Simulation summary

HSE06 on r²SCAN geometries predicts that an O atom (bonded to 1 In and 2 Ga; 2.56 Å from the defect) at an O vacancy holding one H (charge -1; as H on metal; the missing O was bonded to 3 In; nearest metals In at 1.6 Å, In at 2.1 Å, Ga at 3.1 Å, In at 3.5 Å and In at 3.6 Å) in amorphous In-Ga-O with In:Ga = 1:1 (remark: such values missed their lab check; a learned potential made the glass; it may ionize in a larger cell; metals trap two of the electrons, and in HSE06 such forms are almost never as stable as charge +1) has a NQCC C_Q for ¹⁷O of 6.53 MHz.
HSE06 on r²SCAN+rVV10 geometries gives B-doped wurtzite Al0.67Sc0.33N with B on 8.33% of cation sites (stress-free, single Al28Sc16B4N48 special quasirandom structure, lowest-barrier path found without constraints for polarization reversal in 48 formula units) a calculated band-gap energy (at the transition state) of 3.69 eV.